At the r2SCAN level, spodiosite-type Ca2AsO4Cl shows a net moment of 0.00 μB per atom.

According to r2SCAN, SrCaTc2O6 in Pmc21 has a net moment of 0.00 μB per atom.

According to r2SCAN+rVV10, Rb3LuBr6 in R-3c has an energy of formation of -2.06 eV per atom.

According to r2SCAN, CrNa2S2 in Cmc2_1 has a volume of 20.7 Å³ per atom.

According to PET-MAD, harmonic (on a structure that the potential relaxed and DFT didn't), CaAl2O7B2 in R32 has a lowest optical phonon at Γ (negative if imaginary) by a learned potential of 38 cm⁻¹, a highest phonon at Γ without the LO shift by a learned potential of 1258 cm⁻¹, a lowest phonon among the waves that double the cell (negative if imaginary) by a learned potential of 22 cm⁻¹, a most imaginary phonon (negative, or 0 if there is none) by a learned potential of 0 cm⁻¹, a top of the phonon spectrum by a learned potential of 1345 cm⁻¹ and a mean phonon frequency by a learned potential of 539 cm⁻¹.

According to PBE, Fe3La in P6_3/mmc has a largest atomic moment of 2.00 μB, a magnetisation of 0.80 T, a size of the spin polarisation at Fermi level of 35 % and a lead of parallel spins over the best other order of 5 meV per magnetic atom.

At the r2SCAN level, Ni4MnTh in P-62m shows an energy of formation of -0.31 eV per atom.

According to r2SCAN+rVV10, TlLuS2 in R3m has an energy of formation of -1.68 eV per atom.

According to r2SCAN+U, Sr2FeTiO6 in P4/mmm has an energy of formation of -2.84 eV per atom.

At the r2SCAN level, Cd2Tl2Te3 in C2/m shows a volume of 35.8 Å³ per atom.

According to r2SCAN, NaZr2VF11 in C2/m has a density of 3.57 g/cm³, an energy above competing phases of -6 meV/atom and a cohesive energy of 5.52 eV/atom.

At the r2SCAN level, OsScSr2O6 in P-1 shows an energy of formation of -2.79 eV per atom.

At the r2SCAN+U level, CuMgSmCa3 in F-43m shows an energy of the trivalent state above the divalent one of -0.17 eV per ion and a shrinkage in volume from the divalent to the trivalent state of 4.3 %.

According to r2SCAN+U, Cr2BaF12 in R-3 (remark: the magnetic order is undecided) has a largest atomic moment of 0.87 μB, a magnetisation of 0.11 T and a lead of parallel spins over the best other order of 0.0 meV per magnetic atom.

According to PBE, Na4SnS4 (sodium tetrathiostannate) in P-42_1c has a shear modulus of 10.9 GPa and a Young's modulus of 28 GPa.

According to r2SCANh, LiNaS in F-43m has a volume of 19.5 Å³ per atom.